| compound | symmetry | system | functional | remark | ⁶⁹Ga isotropic hyperfine coupling [MHz] | ⁶⁹Ga anisotropic hyperfine parameter b (A∥ = a + 2b) [MHz] |
|---|---|---|---|---|---|---|
| β-Ga2O3 | C2/m | Al on Ga's site next to Mg on Ga's site, charge 0, spin 1/2, on the Ga site with 6 O at a mean 2.00 Å and the Ga site with 6 O at a mean 2.00 Å, about C1 symmetry, nucleus: Ga with 4 O at 1.81 to 1.86 Å, 3.23 Å from the atom with the most spin | HSE06 | the isotropic part lacks core polarization | -6.67 | 0.54 |
| GaN | - | Va_Ga-Be_Ga complex, charge -1, spin 3/2, about C1 symmetry, nucleus: Ga with 4 N at 1.93 to 1.96 Å, 4.75 Å from the atom with the most spin | PBEsol on HSE06 geometries | the isotropic part lacks core polarization | -26.1 | 0.47 |